DFT results

When ilmenite zinc metastannate (biaxially strained by +1% in the (0001) plane) is calculated with GLLB-SC, the mh* (harmonic average over directions) is 3.896 m_e.
We ran mBJ on Sr3HfTi2O9 (space group Cmmm) (remark: doubtful) and found that its mh* (harmonic average over directions) is 1.540 m_e.
When dipotassium molybdate (space group Fd-3m) is calculated with PBE, the mh* (harmonic average over directions) is 3.073 m_e.
When MgCdSnGeO6 (space group R3) (-3% biaxial strain in the (0001) plane) is calculated with optB88-vdW, the mh* (harmonic average over directions) is 1.758 m_e.
When RbSn2Sb3O12 (space group R-3) is calculated with MS2, the mh* (harmonic average over directions) is 6.237 m_e.
We ran r²SCAN+rVV10 on VMnP2S6 (space group C2) (remark: doubtful) and found that its mh* (harmonic average over directions) is 2.866 m_e.
We ran r²SCAN+D3(BJ) on Cd4ZnHgTe6 (space group Pm) (+2.25% uniaxial strain along [010]) and found that its mh* (harmonic average over directions) is 0.191 m_e.
When BaSrHf2O6 (space group P4/mmm) (biaxially strained by +2% in the (001) plane) is calculated with PBE (remark: doubtful), the mh* (harmonic average over directions) is 1.303 m_e.
We ran AM05 on Ba2ZrTiO6 (space group Pmm2) (biaxially strained by -2.25% in the (001) plane) (remark: doubtful) and found that its mh* (harmonic average over directions) is 1.341 m_e.
We ran PBEsol on Mg2CdCaSe4 (space group Cm) (biaxially strained by +3% in the (001) plane) and found that its mh* (harmonic average over directions) is 0.684 m_e, its strain-induced change in total energy is 7.097 meV/atom and its ⟨σ∥⟩ (tension positive) is 1.326 GPa.
When YAlO3 (space group P63/mmc) (on the lattice of InAlO3) is calculated with PBE, the mh* (harmonic average over directions) is 1.286 m_e.
We ran r2SCAN on In4Ga2P3As3 (space group Cm) and found that its mh* (harmonic average over directions) is 0.120 m_e.